{"formula": "Y5SbP4", "sg": "R-3m, rhombohedral", "xc": "r2SCAN", "ħΩ_p [eV]": 2.3, "root-mean-square Fermi velocity [×10⁶ m/s]": 0.58, "ħω_ln [meV]": 17, "coupling-weighted RMS phonon energy [meV]": 23, "product λ⟨ω²⟩ of electron-phonon coupling strength and mean-square phonon energy [meV²]": 81, "phonon energy at which the cumulative electron-phonon coupling λ(ω) reaches half its total [meV]": 18}
{"formula": "Sr2PdAuAs2", "sg": "P-6m2, hexagonal", "xc": "r2SCAN", "ħΩ_p [eV]": 3.6, "root-mean-square Fermi velocity [×10⁶ m/s]": 0.79, "Fermi-level density of states g(EF) summed over spin [per eV per atom]": 0.19, "λ": 0.24, "transport electron-phonon coupling constant": 0.22, "phonon energy at which the cumulative transport electron-phonon coupling reaches half its total [meV]": 12}
{"formula": "tau4-FeAl3Si2", "sg": "Pbcn, orthorhombic", "xc": "r2SCAN", "ħΩ_p [eV]": 2.7, "root-mean-square Fermi velocity [×10⁶ m/s]": 0.37, "Fermi-level density of states g(EF) summed over spin [per eV per atom]": 0.30, "λ": 0.51, "transport electron-phonon coupling constant": 0.52, "phonon energy at which the cumulative transport electron-phonon coupling reaches half its total [meV]": 26}
{"formula": "NiIrZn2", "sg": "P4/mmm, tetragonal", "xc": "PBEsol with spin–orbit coupling", "ħΩ_p [eV]": 5.1, "root-mean-square Fermi velocity [×10⁶ m/s]": 0.64, "ħω_ln [meV]": 12, "coupling-weighted RMS phonon energy [meV]": 16, "product λ⟨ω²⟩ of electron-phonon coupling strength and mean-square phonon energy [meV²]": 31, "phonon energy at which the cumulative electron-phonon coupling λ(ω) reaches half its total [meV]": 12}
{"formula": "Sc4ZrN5", "sg": "Immm, orthorhombic", "xc": "r2SCAN", "ħΩ_p [eV]": 4.2, "root-mean-square Fermi velocity [×10⁶ m/s]": 0.76, "ħω_ln [meV]": 46, "coupling-weighted RMS phonon energy [meV]": 51, "product λ⟨ω²⟩ of electron-phonon coupling strength and mean-square phonon energy [meV²]": 750, "phonon energy at which the cumulative electron-phonon coupling λ(ω) reaches half its total [meV]": 54}
{"formula": "LaPdSi", "sg": "I4_1md, tetragonal", "xc": "r2SCAN", "ħΩ_p [eV]": 3.1, "root-mean-square Fermi velocity [×10⁶ m/s]": 0.37, "Fermi-level density of states g(EF) summed over spin [per eV per atom]": 0.61, "λ": 0.71, "transport electron-phonon coupling constant": 0.75, "phonon energy at which the cumulative transport electron-phonon coupling reaches half its total [meV]": 13}
{"formula": "C38-type MnAlGe", "xc": "PBEsol", "ωp for majority-spin electrons [eV]": 2.5, "EPC constant λ (majority spin)": 0.23, "transport e-ph coupling strength of majority-spin electrons": 0.28, "minority-spin plasma energy [eV]": 1.5, "N(EF) for minority spin [per eV per atom]": 0.59, "electron-phonon mass enhancement parameter λ of minority-spin carriers": 1.73}
{"formula": "AuCu3-type PrSn3", "xc": "r2SCAN", "ħΩ_p [eV]": 7.3, "root-mean-square Fermi velocity [×10⁶ m/s]": 1.00, "ħω_ln [meV]": 7.1, "coupling-weighted RMS phonon energy [meV]": 8.6, "product λ⟨ω²⟩ of electron-phonon coupling strength and mean-square phonon energy [meV²]": 95, "phonon energy at which the cumulative electron-phonon coupling λ(ω) reaches half its total [meV]": 6.5}
{"formula": "Ba2Ru2As2N", "sg": "C2/m, monoclinic", "xc": "r2SCAN", "ħΩ_p [eV]": 2.4, "root-mean-square Fermi velocity [×10⁶ m/s]": 0.33, "Fermi-level density of states g(EF) summed over spin [per eV per atom]": 0.45, "λ": 0.47, "transport electron-phonon coupling constant": 0.46, "phonon energy at which the cumulative transport electron-phonon coupling reaches half its total [meV]": 16}
{"formula": "Co3Al3Si4", "sg": "Im-3m", "xc": "r2SCAN", "ħΩ_p [eV]": 3.4, "root-mean-square Fermi velocity [×10⁶ m/s]": 0.49, "ħω_ln [meV]": 23, "coupling-weighted RMS phonon energy [meV]": 30, "product λ⟨ω²⟩ of electron-phonon coupling strength and mean-square phonon energy [meV²]": 290, "phonon energy at which the cumulative electron-phonon coupling λ(ω) reaches half its total [meV]": 27}
{"formula": "mitrofanovite Pt3Te4", "xc": "r2SCAN", "ħΩ_p [eV]": 4.1, "root-mean-square Fermi velocity [×10⁶ m/s]": 0.71, "Fermi-level density of states g(EF) summed over spin [per eV per atom]": 0.32, "transport electron-phonon coupling constant": 0.27, "phonon energy at which the cumulative transport electron-phonon coupling reaches half its total [meV]": 11, "ħω_ph at 50% of cumulative ρ(77 K) [meV]": 9.3}
{"formula": "Sr3Al2Ge2", "sg": "Immm, orthorhombic", "xc": "r2SCAN", "ħΩ_p [eV]": 2.3, "root-mean-square Fermi velocity [×10⁶ m/s]": 0.47, "Fermi-level density of states g(EF) summed over spin [per eV per atom]": 0.27, "λ": 0.29, "transport electron-phonon coupling constant": 0.31, "phonon energy at which the cumulative transport electron-phonon coupling reaches half its total [meV]": 16}
{"formula": "HfZnGaAl", "sg": "Pmmm, orthorhombic", "xc": "PBEsol with spin–orbit coupling", "ħΩ_p [eV]": 5.9, "root-mean-square Fermi velocity [×10⁶ m/s]": 0.93, "Fermi-level density of states g(EF) summed over spin [per eV per atom]": 0.24, "λ": 0.21, "transport electron-phonon coupling constant": 0.23, "phonon energy at which the cumulative transport electron-phonon coupling reaches half its total [meV]": 16}
{"formula": "PdPtAuIn", "sg": "Pmmm, orthorhombic", "xc": "r2SCAN", "ħΩ_p [eV]": 3.8, "root-mean-square Fermi velocity [×10⁶ m/s]": 0.79, "Fermi-level density of states g(EF) summed over spin [per eV per atom]": 0.15, "λ": 0.13, "transport electron-phonon coupling constant": 0.14, "phonon energy at which the cumulative transport electron-phonon coupling reaches half its total [meV]": 10}
{"formula": "W3Mo", "sg": "P4/mmm, tetragonal", "xc": "PBEsol with spin–orbit coupling", "ħΩ_p [eV]": 7.2, "root-mean-square Fermi velocity [×10⁶ m/s]": 0.83, "ħω_ln [meV]": 20, "coupling-weighted RMS phonon energy [meV]": 22, "product λ⟨ω²⟩ of electron-phonon coupling strength and mean-square phonon energy [meV²]": 140, "phonon energy at which the cumulative electron-phonon coupling λ(ω) reaches half its total [meV]": 21}
{"formula": "Hf2AlN MAX phase", "xc": "r2SCAN", "ħΩ_p [eV]": 4.4, "root-mean-square Fermi velocity [×10⁶ m/s]": 0.60, "ħω_ln [meV]": 23, "coupling-weighted RMS phonon energy [meV]": 32, "product λ⟨ω²⟩ of electron-phonon coupling strength and mean-square phonon energy [meV²]": 340, "phonon energy at which the cumulative electron-phonon coupling λ(ω) reaches half its total [meV]": 22}